{"compound": "RhCuCaF6", "space_group": "P42nm", "method": "r2SCAN", "second-order elastic constant C11 [GPa]": 95.1, "second-order elastic constant C12 [GPa]": 79.3, "second-order elastic constant C13 [GPa]": 76.7, "second-order elastic constant C33 [GPa]": 143, "second-order elastic constant C44 [GPa]": 15.3, "second-order elastic constant C66 [GPa]": 50.8}
{"compound": "AlRb6Sb3", "space_group": "P21/m", "method": "r²SCAN+rVV10 shifted to the HSE06 gap", "calculated absorption onset energy minus bandgap [eV]": 0.43, "photon energy at which the direct absorption coefficient reaches 10 μm⁻¹ [eV]": 1.78, "direct-transition absorption coefficient α(589 nm) [per μm]": 14, "ideal PCE at 0.5 μm absorber thickness (direct transitions only) [%]": 21.0}